Computed values

Within r²SCAN+rVV10, rhombohedral vanadium monotelluride in R-3m, no. 166 is found to have a maximum local magnetic moment of 2.69 Bohr magnetons, a saturation magnetisation μ_0M_s of 0.00 T and an energy change from FM to the most stable non-FM ordering of -81.3 meV per magnetic atom.
Within r2SCAN meta-GGA, hexagonal VMn6C3 in P6_3mc, no. 186 (remark: the magnetic order is undecided) is found to have a maximum local magnetic moment of 2.79 Bohr magnetons, a saturation magnetisation μ_0M_s of 0.47 T and a magnitude of the spin polarization at the Fermi level of 19 %.
Within r²SCAN+U, rhombohedral NiCrO3 in R3c, no. 161 is found to have a maximum local magnetic moment of 2.23 Bohr magnetons, a saturation magnetisation μ_0M_s of 0.99 T, a magnitude of the spin polarization at the Fermi level of 100 % and an energy change from FM to the most stable non-FM ordering of 42.8 meV per magnetic atom.
Within r²SCAN+U, MgCo2O3 in Cmc21 is found to have a maximum local magnetic moment of 2.47 Bohr magnetons, a saturation magnetisation μ_0M_s of 0.00 T and an energy change from FM to the most stable non-FM ordering of -39 meV per magnetic atom.
orthorhombic TiGaSn in Pmmm, no. 47 was studied in r2SCAN meta-GGA (remark: the magnetic order is undecided), where its maximum local magnetic moment equals 0.42 Bohr magnetons, its saturation magnetisation μ_0M_s equals 0.00 T, its magnitude of the spin polarization at the Fermi level equals 0.00 % and its energy change from FM to the most stable non-FM ordering equals -1 meV per magnetic atom.
Within r²SCAN+rVV10, monoclinic CuInO(AsO4) in P2_1/c, no. 14 (remark: the magnetic order is undecided) is found to have a maximum local magnetic moment of 0.70 Bohr magnetons, a saturation magnetisation μ_0M_s of 0.12 T and an energy change from FM to the most stable non-FM ordering of 0.0 meV per magnetic atom.
Ca5La2O6 in R-3m was studied in r²SCAN0 (remark: the magnetic order is undecided), where its maximum local magnetic moment equals 0.25 Bohr magnetons, its saturation magnetisation μ_0M_s equals 0.11 T and its energy change from FM to the most stable non-FM ordering equals 0.0 meV per magnetic atom.
Within r2SCAN meta-GGA, Mn4BeAlB4 in Pmma is found to have a maximum local magnetic moment of 2.39 Bohr magnetons, a saturation magnetisation μ_0M_s of 0.00 T, a magnitude of the spin polarization at the Fermi level of 0.00 % and an energy change from FM to the most stable non-FM ordering of -92 meV per magnetic atom.
Within r2SCAN meta-GGA, orthorhombic FeGa2Ge in Cmc2_1, no. 36 (remark: the magnetic order is undecided) is found to have a maximum local magnetic moment of 1.45 Bohr magnetons, a saturation magnetisation μ_0M_s of 0.00 T and a magnitude of the spin polarization at the Fermi level of 0.00 %.
ZnFe2GeN4 in Pc was studied in r2SCAN meta-GGA, where its maximum local magnetic moment equals 3.36 Bohr magnetons.
Within r2SCAN meta-GGA, rhombohedral MnCuP in R-3m, no. 166 is found to have a maximum local magnetic moment of 3.64 Bohr magnetons, a saturation magnetisation μ_0M_s of 0.00 T and an energy change from FM to the most stable non-FM ordering of -374 meV per magnetic atom.
monoclinic Gd2SnO5 in Cm, no. 8 was studied in r²SCAN+rVV10 (remark: the magnetic order is undecided), where its maximum local magnetic moment equals 6.85 Bohr magnetons, its saturation magnetisation μ_0M_s equals 0.00 T and its energy change from FM to the most stable non-FM ordering equals -4 meV per magnetic atom.